DFT results

formula & symmetry & case & experiment & functional & net spin moment [μB per atom] \\
\hline
AlRuLa$_{2}$O$_{6}$ & Fm$\bar{3}$m, #225 & - & - & HSE06 & 0.10 \\
ordered FeHf$_{0.5}$Ti$_{0.5}$O$_{3}$ & R3, #146 & - & - & r2SCAN & 0.31 \\
MnFeCo3Ni3 & P4mm & +1.5% uniaxial strain along [001] & - & PBEsol & 1.32 \\
Fe6SnAs & P-6m2 & -3% biaxial strain in the (0001) plane & - & SCAN & 1.93 \\
VBe$_{12}$ & I4/mmm, #139 & +1% equibiaxial strain in (001) & - & revTPSS & 0.04 \\
YbMn2Sb2 & P-3m1 & - & - & PBE & 0.00 \\
Al$_{2}$Er & Fd$\bar{3}$m, #227 & - & saturation moment per atom = 2.35 μB & PBE & 0.85 \\
V$_{2}$Zn$_{2}$BaO$_{8}$ & P$\bar{3}$m1, #164 & - & - & PBE+U & 0.00 \\